DFT results

Task: estimate the HSE06 hybrid DFT result for a Sb-for-Sn substitution (next to 2 Ge and 2 Sn) in ordered Sn0.375Si0.125Ge0.5 (space group Pmm2, No. 25) (1-in-12 replacement).
Answer: substitutional energy 0.55 eV

Task: estimate the PET-OMat-S (machine-learned potential) result for a Li-for-Si substitution in Ru2Si (space group Pnma, No. 62) (1-in-8 replacement).
Answer: substitutional energy 2.47 eV

Task: estimate the WC result for Pd substituting for Ge in alpha-PbO2-type GeO2 (space group Pbcn) (1 in 8) (remark: doubtful: it includes the strain energy of another functional's geometry).
Answer: substitutional energy 4.21 eV

Task: estimate the vdW-DF3-opt2 result for a Sb-for-Mo substitution (site 3 of 3) in TiMo3S5Se3 (space group Cm, No. 8) (1-in-6 replacement) (remark: doubtful: it includes the strain energy of another functional's geometry).
Answer: substitutional energy 3.89 eV

Q: What does GGA-PBEsol give for a Cu-for-Ni substitution in Ru3IrNiAl5 (space group P4mm, No. 99) (1-in-4 replacement)?
A: The substitutional energy is 0.61 eV.

Q: What does r2SCAN+rVV10 give for Li substituting for Na in CsNa2H3 (space group Immm) (1 in 18)?
A: The substitutional energy is -0.16 eV.

Task: estimate the SevenNet-0 (machine-learned potential) result for a Fe-for-Cu substitution (next to 10 Cu and 2 In) in Cu7In (space group Fm-3m, No. 225) (1-in-28 replacement).
Answer: substitutional energy 0.78 eV

Q: What does r2SCAN+rVV10 give for a Sn-for-Co substitution in L12 TaCo3 (space group Pm-3m, No. 221) (1-in-24 replacement)?
A: The substitutional energy is 0.93 eV.

Task: estimate the PET-OMat-S (machine-learned potential) result for Br substituting for Se (site 3 of 3) in Sc5TeSe5 (space group P-1) (1 in 15).
Answer: substitutional energy 0.62 eV

Task: estimate the r2SCAN meta-GGA result for a Sn-for-Ga substitution (site 4 of 6) in Ga6N3As2Sb (space group Cm, No. 8) (1-in-18 replacement).
Answer: substitutional energy 0.43 eV

Task: estimate the r2SCAN+rVV10 result for a Sn-for-Mg substitution (12-fold site) in magnesium heptaboride (space group C2/m, No. 12) (1-in-8 replacement).
Answer: substitutional energy 5.96 eV

Q: What does HSE06+D3(BJ) give for I substituting for Se (site 2 of 4) in HfZrSn2Se8 (space group P-3m1) (1 in 24) (remark: doubtful: it includes the strain energy of another functional's geometry)?
A: The substitutional energy is 0.22 eV.